First-principles data

Calculations on palladium(001)/rhombohedral perovskite-type lanthanum aluminate (10−14) with r2SCAN+rVV10 yield a spacing of 1.74 Å. With r2SCAN+rVV10, we obtain for silver(111)/β-NaFeO2-type lithium gallate (010) a spacing of 2.18 Å.